Computed values

Calculations on Tc incorporated on the Hf sublattice in monoclinic HfO2 [#14] (overall spin moment 1 μB when the defect charge is +2, 2 μB when it is +1) with DD-r²SCAN (remark: the host also self-traps holes; such barriers missed their lab check, and real ones can be far lower) yield a classical h⁺ capture barrier (CCD curve crossing, q<sub>initial</sub> = +1) of 0.03 eV and a Marcus barrier for valence-band hole capture by the +1 charge state of 0.02 eV.